| Crystal | Symmetry | Case | Functional | Remark | Result |
|---|---|---|---|---|---|
| ZrS<sub>3</sub> | P2<sub>1</sub>/m | under biaxial strain of -1% in the (001) plane | rVV10 | - | E(ε) − E(0) 1.878 meV per atom; ⟨σ<sub>∥</sub>⟩ (tension positive) -1.429 GPa |
| wurtzite GaN | P6<sub>3</sub>mc | under biaxial strain of -1% in the (0001) plane | DFT-r2SCAN | - | E(ε) − E(0) 3.278 meV per atom; ⟨σ<sub>∥</sub>⟩ (tension positive) -4.690 GPa |
| Mo<sub>7</sub>RuN<sub>8</sub> | P-3m1 | under biaxial strain of -1.5% in the (0001) plane | PET-OMAD-S (machine-learned potential) | - | E(ε) − E(0) 8.165 meV per atom; ⟨σ<sub>∥</sub>⟩ (tension positive) -9.146 GPa |
| Cd<sub>4</sub>HgSe<sub>2</sub>Te<sub>3</sub> | Imm2 | under biaxial strain of -1% in the (100) plane | Stillinger-Weber (force field) | - | E(ε) − E(0) 1.687 meV per atom; ⟨σ<sub>∥</sub>⟩ (tension positive) -0.861 GPa |
| ordered Hf<sub>0.25</sub>Zr<sub>0.75</sub>O<sub>2</sub> | Amm2 | uniaxially strained by +1.5% along [100] | PET-OMAD-S (machine-learned potential) | - | E(ε) − E(0) 1.826 meV per atom; longitudinal stress in uniaxial tension (+) or compression (−) 3.570 GPa |
| MgCdSTe | P3m1 | under biaxial strain of +2% in the (0001) plane | DFT-PBE | - | E(ε) − E(0) 4.694 meV per atom; ⟨σ<sub>∥</sub>⟩ (tension positive) 1.325 GPa |
| Be<sub>2</sub>C | Fm-3m | uniaxially strained by +1.5% along [110] | DFT-PBEsol | - | E(ε) − E(0) 2.227 meV per atom; longitudinal stress in uniaxial tension (+) or compression (−) 7.055 GPa |
| HfRhGe | P-62m | under biaxial strain of -1% in the (0001) plane | PET-OMat-S (machine-learned potential) | - | E(ε) − E(0) 2.134 meV per atom; ⟨σ<sub>∥</sub>⟩ (tension positive) -2.145 GPa |
| K2OsCl5Br | I4mm | +3% biaxial strain in the (001) plane, other dimensions held | SevenNet-l3i5 (machine-learned potential) | - | E(ε) − E(0) 3.313 meV per atom; ⟨σ<sub>∥</sub>⟩ (tension positive) 0.579 GPa |
| Si<sub>5</sub>C<sub>3</sub> | Cm | under biaxial strain of -0.8% in the (001) plane | PET-OMat-S (machine-learned potential) | - | E(ε) − E(0) 1.549 meV per atom; ⟨σ<sub>∥</sub>⟩ (tension positive) -2.359 GPa |
| In<sub>2</sub>Ga<sub>5</sub>As<sub>7</sub> | R3m | under biaxial strain of +1% in the (0001) plane | PET-OMAD-S (machine-learned potential) | - | E(ε) − E(0) 1.774 meV per atom; ⟨σ<sub>∥</sub>⟩ (tension positive) 1.202 GPa |
| Sb<sub>2</sub>STe<sub>2</sub> | - | isolated sheet, biaxial in-plane strain ε = +1.2% | DFT-r2SCAN | - | E(ε) − E(0) 1.180 meV per atom; average in-plane stress σ<sub>2D</sub> (+ tensile, − compressive) 0.528 N/m |
| WSSe | Pm | under biaxial strain of -3.6% in the (001) plane | r2SCAN+D3(BJ)-ATM | - | E(ε) − E(0) 45.91 meV per atom; ⟨σ<sub>∥</sub>⟩ (tension positive) -11.09 GPa |
| zircon-type ZrSiO<sub>4</sub> | - | uniaxially strained by -4.5% along [110] | rigid-ion Morse (force field) | - | E(ε) − E(0) 14.22 meV per atom; longitudinal stress in uniaxial tension (+) or compression (−) -8.998 GPa |
| tetragonal BaTiO<sub>3</sub> | P4mm | uniaxially strained by +2.4% along [110] | SevenNet-l3i5 (machine-learned potential) | - | E(ε) − E(0) 5.222 meV per atom; longitudinal stress in uniaxial tension (+) or compression (−) 5.204 GPa |
| CdZn<sub>5</sub>S<sub>5</sub>Se | P3m1 | (11-20)-plane biaxial strain: +2%, cell clamped out of plane | MACE-MPA-0 (machine-learned potential) | - | E(ε) − E(0) 7.646 meV per atom; ⟨σ<sub>∥</sub>⟩ (tension positive) 2.685 GPa |
| TiSiO4 | F-43m | +1.2% shear strain between [110] and [001] | PET-MAD-S 1.6 (machine-learned potential) | - | E(ε) − E(0) 0.279 meV per atom; shearing stress (τ) 0.392 GPa |
| ordered In<sub>0.75</sub>Ga<sub>0.25</sub>Se | - | isolated sheet, uniaxial strain of +4.8% in the sheet plane, transverse to the shortest primitive vector, no Poisson relaxation | PET-OMat-S (machine-learned potential) | - | E(ε) − E(0) 12.26 meV per atom; uniaxial stress (tension positive) 2.257 N/m |
| Mn<sub>3</sub>PtN | R-3m | (10-10)-plane biaxial strain: +3%, cell clamped out of plane | DFT-PBEsol | doubtful | E(ε) − E(0) 22.75 meV per atom |
| AgGaSn | I4mm | under biaxial strain of +2% in the (001) plane | MACE-MPA-0 (machine-learned potential) | - | E(ε) − E(0) 2.030 meV per atom; ⟨σ<sub>∥</sub>⟩ (tension positive) 0.700 GPa |
| Ge<sub>7</sub>Si<sub>5</sub> | Cm | sheared by +4.5% between the [001] and [010] axes | GFN1-xTB (tight binding) | - | E(ε) − E(0) 5.140 meV per atom; shearing stress (τ) 1.561 GPa |
| Sn2GeSi3N8 | Pm | +3.6% biaxial strain in the (001) plane | SevenNet-l3i5 (machine-learned potential) | - | E(ε) − E(0) 25.14 meV per atom; ⟨σ<sub>∥</sub>⟩ (tension positive) 8.402 GPa |
| rock-salt PbSe | Fm-3m | under biaxial strain of +1% in the (111) plane | DFT (LDA) | - | E(ε) − E(0) 1.222 meV per atom; ⟨σ<sub>∥</sub>⟩ (tension positive) 0.755 GPa |
| SiO<sub>2</sub> | C222<sub>1</sub> | under biaxial strain of -1.5% in the (100) plane | MACE-MPA-0 (machine-learned potential) | - | E(ε) − E(0) 2.197 meV per atom; ⟨σ<sub>∥</sub>⟩ (tension positive) -1.510 GPa |
| α-LiGaO<sub>2</sub> | - | -1.5% strain along [0001], no Poisson relaxation | PET-OMat-S (machine-learned potential) | - | E(ε) − E(0) 1.462 meV per atom; longitudinal stress in uniaxial tension (+) or compression (−) -3.370 GPa |
| stannite-type Cu<sub>2</sub>ZnSnSe<sub>4</sub> | - | under biaxial strain of +1% in the (100) plane | DFT-r2SCAN | - | E(ε) − E(0) 0.988 meV per atom; ⟨σ<sub>∥</sub>⟩ (tension positive) 0.691 GPa |
| Mg2AsBr | R-3m | +1% biaxial strain in the (10-10) plane, other dimensions held | DFT (LDA) | - | E(ε) − E(0) 1.689 meV per atom; ⟨σ<sub>∥</sub>⟩ (tension positive) 1.126 GPa |
| ordered Ge<sub>0.75</sub>Si<sub>0.25</sub>O<sub>2</sub> | C2 | under biaxial strain of -1% in the (001) plane | PET-MAD-S 1.6 (machine-learned potential) | - | E(ε) − E(0) 0.481 meV per atom; ⟨σ<sub>∥</sub>⟩ (tension positive) -0.524 GPa |
| TaNbO<sub>5</sub> | P2/m | under biaxial strain of -1.5% in the (010) plane | PET-OMAD-S+D3(BJ) (machine-learned potential) | - | E(ε) − E(0) 9.112 meV per atom; ⟨σ<sub>∥</sub>⟩ (tension positive) -8.461 GPa |
| rutile TiO<sub>2</sub> | - | under biaxial strain of +1.2% in the (001) plane | DFT (LDA) | - | E(ε) − E(0) 3.473 meV per atom; ⟨σ<sub>∥</sub>⟩ (tension positive) 4.651 GPa |
| CsSnIBr<sub>2</sub> perovskite | P4/mmm | uniaxially strained by -2% along [110] | DFT (LDA) | - | E(ε) − E(0) 1.142 meV per atom; longitudinal stress in uniaxial tension (+) or compression (−) -0.475 GPa |
| Cu<sub>6</sub>SbAsS<sub>8</sub> | Pm | under biaxial strain of -2.4% in the (100) plane | PET-OMAD-S (machine-learned potential) | - | E(ε) − E(0) 9.715 meV per atom; ⟨σ<sub>∥</sub>⟩ (tension positive) -3.606 GPa |